Simulation summary

near-interfacial V_O defect containing 2 added H atoms, a-HfO₂ on a-InGa₃Zn₂O₈, d_int = 2.5 Å (in a-InGa₃Zn₂O₈, from interface #1) by r2SCAN (remark: one site in one model; includes a wider rearrangement of the stack; a lower structure may be missing; the passivant doesn't stay bonded at the defect; not checked against measurements) -> binding energy of 2 H atoms relative to separate interstitials 4.9 Å into amorphous InGa₃Zn₂O₈ (positive if bound), Fermi level at the amorphous InGa₃Zn₂O₈ valence-band edge -0.09 eV, binding energy (positive if bound) relative to 2 separate atoms of interstitial H 4.9 Å into the amorphous InGa₃Zn₂O₈, Fermi level at mid-gap of amorphous InGa₃Zn₂O₈ -0.09 eV, Eb (positive = bound) vs. 2 isolated interstitial H atoms 4.9 Å into a-InGa₃Zn₂O₈, EF at the CBM of a-InGa₃Zn₂O₈ -0.09 eV